Crystal & Symmetry & Case & Theory & Remark & Result \\
\hline
MgPtAl₅ & P4/mmm & neutral Al vacancy defect (VAl) (12-fold site), 28-atom supercell & optB88-vdW & - & DOS near E_F (about ±0.4 eV) 0.366 states/eV per atom \\
Zr2InAl & I4/mmm & (100) surface, 8.6 Å film & HSE & - & calculated bandgap energy 0.00 eV \\
CaIrB (100) surface & C2/m & t_film = 10.4 Å & DFT-LDA & doubtful: it includes the strain energy of another functional's geometry & γ_surf 2.07 J m⁻² \\
Nb₃WTe₈ & - & nanosheet & PET-MAD-S 1.6 (machine-learned potential) & - & formation energy -0.41 eV per atom \\